compound	system	functional	remark	mean energy of the third-lowest majority-spin Ce f level in the conduction band (above the valence band edge) [eV]	bottom of the third-lowest majority-spin Ce f level in the conduction band (above the valence band edge) [eV]	top of the third-lowest majority-spin Ce f level in the conduction band (above the valence band edge) [eV]	filling of the third-lowest majority-spin Ce f level in the conduction band [%]	share on Ce of the third-lowest majority-spin Ce f level in the conduction band [%]
ZnO (P63mc) with Ce on 2.08% of the Zn sites (8.8×10²⁰ cm⁻³)	periodic array of neutral dopants, at the undoped r2SCAN lattice, site symmetry m, no spin-orbit coupling	r2SCAN meta-GGA	not checked against measurements; another form is close in energy, and other methods may prefer it; the relaxation didn't fully converge	3.95	3.83	4.06	0.0	81